{"formula": "glassy SiO₂", "case": "one NO molecule, at the transition state in the bottleneck of one simulation cell, within a ring of 7 Si and 7 O, centered 2.22 Å from the nearest atom of the unperturbed glass, shortest contact N···O 2.51 Å", "xc": "r2SCAN+rVV10", "remark": "a learned potential made the glass; the search can miss sites where the gas takes an electron or reacts", "harmonic vibrational frequency of the guest's highest mode with the glass atoms frozen [cm-1]": 1980, "harmonic vibrational frequency of the guest's 2nd highest mode with the glass atoms frozen [cm-1]": 260, "harmonic vibrational frequency of the guest's 3rd highest mode with the glass atoms frozen [cm-1]": 220, "harmonic vibrational frequency of the guest's 4th highest mode with the glass atoms frozen [cm-1]": 150, "harmonic vibrational frequency of the guest's 5th highest mode with the glass atoms frozen [cm-1]": 120}